Calculated properties

Crystal; Symmetry; Theory; Result; measured
lead gallium oxide PbGa2O5; Cmcm; a calculation of effective masses (r2SCAN on HSE06's structure, without spin-orbit coupling); "DOS effective mass of electrons m_de 0.23 m0; m*_DOS,h 5.62 m0; avg. m_h* 1.56 m0; smallest splitting between the lowest and next conduction bands near the conduction band minimum 1.73 eV; m*_e along the lightest axis 0.19 m0; heaviest principal electron mass 0.27 m0"; -
cesium thallium oxide CsTlO2; R-3m; DFT (r2SCAN); "DOS effective mass of electrons m_de 0.34 m0; m*_DOS,h 14.05 m0; r2SCAN-calculated average m_h* 1.87 m0; smallest splitting between the lowest and next conduction bands near the conduction band minimum 3.55 eV; m*_e along the lightest axis 0.34 m0; heaviest principal electron mass 0.36 m0"; -
copper manganese gallium sulfide CuMnGaS3; Cm; r2SCAN+rVV10; "DOS effective mass of electrons m_de 0.39 m0; m*_DOS,h 3.70 m0; smallest splitting between the lowest and next conduction bands near the conduction band minimum 0.34 eV; m*_e along the lightest axis 0.23 m0; heaviest principal electron mass 0.86 m0; abs(E_c↑ − E_c↓) 0.00 eV"; -
3C-SiC; F-43m; DFT (r2SCAN); "DOS effective mass of electrons m_de 0.67 m0; m*_DOS,h 3.29 m0; smallest splitting between the lowest and next conduction bands near the conduction band minimum 3.08 eV; m*_e along the lightest axis 0.30 m0; heaviest principal electron mass 0.30 m0; abs(E_c↑ − E_c↓) 0.00 eV"; electron mass 0.31 m_e (zincblende)
yttrium molybdenum oxide YMoO3; Pnma; r2SCAN+U+rVV10, without spin-orbit coupling, at 300 K; "DOS effective mass of electrons m_de 1.13 m0; m*_DOS,h 4.88 m0"; -
liberite (Li2BeSiO4); -; a calculation of effective masses (r2SCAN on HSE06's structure, without spin-orbit coupling); "DOS effective mass of electrons m_de 0.57 m0; m*_DOS,h 4.02 m0; avg. m_h* 3.56 m0; smallest splitting between the lowest and next conduction bands near the conduction band minimum 2.51 eV; m*_e along the lightest axis 0.57 m0; heaviest principal electron mass 0.59 m0"; -
magnesium zinc arsenide MgZn2As2; P-3m1; r2SCAN+rVV10; "DOS effective mass of electrons m_de 0.70 m0; m*_DOS,h 1.40 m0; smallest splitting between the lowest and next conduction bands near the conduction band minimum 1.20 eV; m*_e along the lightest axis 0.18 m0; heaviest principal electron mass 0.20 m0; abs(E_c↑ − E_c↓) 0.00 eV"; -
Li2CdGeO4; Pmn2_1; r2SCAN+rVV10; "DOS effective mass of electrons m_de 0.36 m0; m*_DOS,h 6.43 m0; smallest splitting between the lowest and next conduction bands near the conduction band minimum 2.73 eV; m*_e along the lightest axis 0.33 m0; heaviest principal electron mass 0.40 m0; abs(E_c↑ − E_c↓) 0.00 eV"; -
LiHgPS4; I-4; DFT (r2SCAN); "DOS effective mass of electrons m_de 0.52 m0; m*_DOS,h 1.76 m0; smallest splitting between the lowest and next conduction bands near the conduction band minimum 0.81 eV; m*_e along the lightest axis 0.49 m0; heaviest principal electron mass 0.70 m0; abs(E_c↑ − E_c↓) 0.00 eV"; -
BaSbO2Cl; Cmcm; r2SCAN+rVV10; "DOS effective mass of electrons m_de 1.51 m0; m*_DOS,h 6.23 m0; smallest splitting between the lowest and next conduction bands near the conduction band minimum 0.90 eV; m*_e along the lightest axis 0.53 m0; heaviest principal electron mass 1.86 m0; abs(E_c↑ − E_c↓) 0.00 eV"; -
ordered InTe0.5S2.5; P1; r2SCAN+rVV10, without spin-orbit coupling, at 300 K; "DOS effective mass of electrons m_de 1.55 m0; m*_DOS,h 7.18 m0"; -
Sr4(CN2)N2; Pnma; DFT (r2SCAN); "DOS effective mass of electrons m_de 0.47 m0; m*_DOS,h 8.52 m0; smallest splitting between the lowest and next conduction bands near the conduction band minimum 0.33 eV; m*_e along the lightest axis 0.39 m0; heaviest principal electron mass 0.57 m0; abs(E_c↑ − E_c↓) 0.00 eV"; -
barium lanthanum gold sulfide BaLaAuS3; Cmcm; r2SCAN+rVV10, without spin-orbit coupling, at 300 K; "DOS effective mass of electrons m_de 1.21 m0; m*_DOS,h 0.99 m0"; -
silver bismuth sulfide AgBiS2; R-3m; DFT (r2SCAN); "DOS effective mass of electrons m_de 0.40 m0; m*_DOS,h 1.66 m0; r2SCAN-calculated average m_h* 0.32 m0; smallest splitting between the lowest and next conduction bands near the conduction band minimum 1.52 eV; m*_e along the lightest axis 0.19 m0; heaviest principal electron mass 1.87 m0"; -
Cu2ZnSiS4; Pc; DFT (r2SCAN); "DOS effective mass of electrons m_de 0.24 m0; m*_DOS,h 2.01 m0; smallest splitting between the lowest and next conduction bands near the conduction band minimum 0.41 eV; m*_e along the lightest axis 0.23 m0; heaviest principal electron mass 0.28 m0; abs(E_c↑ − E_c↓) 0.00 eV"; -
cadmium zinc selenide Cd2ZnSe3; Cc; r2SCAN+rVV10, without spin-orbit coupling, at 300 K; "DOS effective mass of electrons m_de 0.11 m0; m*_DOS,h 1.65 m0"; -
ilmenite NaBiO3; -; DFT (r2SCAN); "DOS effective mass of electrons m_de 0.40 m0; m*_DOS,h 25.22 m0; smallest splitting between the lowest and next conduction bands near the conduction band minimum 2.36 eV; m*_e along the lightest axis 0.37 m0; heaviest principal electron mass 0.52 m0; abs(E_c↑ − E_c↓) 0.00 eV"; -
rubidium aluminum molybdenum oxide RbAlMo2O8; P-3m1; r2SCAN+rVV10; "DOS effective mass of electrons m_de 9.51 m0; m*_DOS,h 5.20 m0; smallest splitting between the lowest and next conduction bands near the conduction band minimum 0.00 eV; m*_e along the lightest axis 5.36 m0; heaviest principal electron mass 7.01 m0; abs(E_c↑ − E_c↓) 0.00 eV"; -
Sc2MoO6; P321; r2SCAN+rVV10; "DOS effective mass of electrons m_de 1.88 m0; m*_DOS,h 10.50 m0; smallest splitting between the lowest and next conduction bands near the conduction band minimum 0.30 eV; m*_e along the lightest axis 1.46 m0; heaviest principal electron mass 2.40 m0; abs(E_c↑ − E_c↓) 0.00 eV"; -
Mg2Ge3O8; C2/m; DFT (r2SCAN); "DOS effective mass of electrons m_de 0.35 m0; m*_DOS,h 11.08 m0; smallest splitting between the lowest and next conduction bands near the conduction band minimum 3.01 eV; m*_e along the lightest axis 0.32 m0; heaviest principal electron mass 0.43 m0; abs(E_c↑ − E_c↓) 0.00 eV"; -
strontium cerium nitride SrCeN2; R-3m; DFT (r2SCAN); "DOS effective mass of electrons m_de 9.43 m0; m*_DOS,h 3.74 m0; smallest splitting between the lowest and next conduction bands near the conduction band minimum 0.23 eV; m*_e along the lightest axis 4.71 m0; heaviest principal electron mass 11.8 m0; abs(E_c↑ − E_c↓) 0.00 eV"; -
Sr2SiS4; P2_1/m; r2SCAN+rVV10, without spin-orbit coupling, at 300 K; "DOS effective mass of electrons m_de 1.11 m0; m*_DOS,h 2.26 m0"; -
ordered Cd0.8Zn0.2S; R3m; DFT (r2SCAN); "DOS effective mass of electrons m_de 0.17 m0; m*_DOS,h 1.88 m0; smallest splitting between the lowest and next conduction bands near the conduction band minimum 0.99 eV; m*_e along the lightest axis 0.17 m0; heaviest principal electron mass 0.17 m0; abs(E_c↑ − E_c↓) 0.00 eV"; -
LiLa(CN2)2; P2_1/m; r2SCAN+rVV10, without spin-orbit coupling, at 300 K; "DOS effective mass of electrons m_de 3.62 m0; m*_DOS,h 1.15 m0"; -